Sr₃STe₂ [I4/mmm] by r2SCAN meta-GGA -> lowest optical phonon at the zone centre (negative if imaginary) 46.23 cm⁻¹, mean lattice thermal conductivity at 300 K 3.270 W/(m K), lattice thermal conductivity across the c axis at 300 K 3.879 W/(m K), mean lattice thermal conductivity at 300 K with a single isotope of each element 3.315 W/(m K)
ordered Ba₀.₅Sr₁.₅Zn [P4mm] by HSE06 hybrid DFT -> lowest optical phonon at the zone centre (negative if imaginary) 30.40 cm⁻¹
ErAlO₃ (erbium aluminate) [R3̄c] by r2SCAN meta-GGA -> lowest optical phonon at the zone centre (negative if imaginary) -42.98 cm⁻¹
AlIn₂Y [P4/mmm] by HSE06 hybrid DFT -> lowest optical phonon at the zone centre (negative if imaginary) 93.76 cm⁻¹
KRbAg2ZrTe4 [P2] by GGA-PBEsol -> lowest optical phonon at the zone centre (negative if imaginary) 36.37 cm⁻¹
Cu2ZnSnS4 [I-42m], +2.25% uniaxial strain along [100], other dimensions held by N12 -> lowest optical phonon at the zone centre (negative if imaginary) 76.67 cm⁻¹
ZnRb₂Cl₂Br₂ [I4/mmm] by HSE06 hybrid DFT -> lowest optical phonon at the zone centre (negative if imaginary) -36.79 cm⁻¹
GeBiTe₃ [R3̄], +4.5% axial strain in the [11̄00] direction by HSE06+D3(BJ) -> lowest optical phonon at the zone centre (negative if imaginary) 32.59 cm⁻¹
VF₅ (vanadium pentafluoride) [P4/n], under 1.5 GPa by rVV10 -> lowest optical phonon at the zone centre (negative if imaginary) 81.94 cm⁻¹
ordered In₀.₂₅Al₀.₇₅P₀.₅As₀.₅ [R3m], (0001) biaxial strain, ε = +2% by GGA-PBEsol -> lowest optical phonon at the zone centre (negative if imaginary) 51.50 cm⁻¹, mean electronic relative permittivity 9.775, long-wavelength refractive index (mean over directions) 3.127
NbP₂ (niobium diphosphide) [C2/m], +1.2% axial strain in the [010] direction by GGA-PBEsol -> lowest optical phonon at the zone centre (negative if imaginary) 163.6 cm⁻¹
CaAgCuSi2 [I-4m2], at 1.5 GPa by GGA-PBEsol -> lowest optical phonon at the zone centre (negative if imaginary) 109.6 cm⁻¹
Pb₃MgS₄ [C2/m] by r2SCAN meta-GGA -> lowest optical phonon at the zone centre (negative if imaginary) 47.53 cm⁻¹
BiCuRb₂ [Cmcm] by GGA-PBEsol -> lowest optical phonon at the zone centre (negative if imaginary) 11.54 cm⁻¹
Pb₅SrTe₆ [C2/m] by r2SCAN meta-GGA -> lowest optical phonon at the zone centre (negative if imaginary) 25.60 cm⁻¹, mean electronic relative permittivity 16.58, long-wavelength refractive index (mean over directions) 4.072
vanadium aluminum carbide MAX phase [P6₃/mmc], -2% axial strain in the [112̄0] direction by GGA-PBEsol -> lowest optical phonon at the zone centre (negative if imaginary) 110.5 cm⁻¹